Calculated properties

TiW2Ge6(201) in C222, no. 21 by DFT-r2SCAN -> electron work function 4.38 eV
Cr5Se8(20-1) in C2/m, no. 12 by DFT-r2SCAN -> electron work function 5.11 eV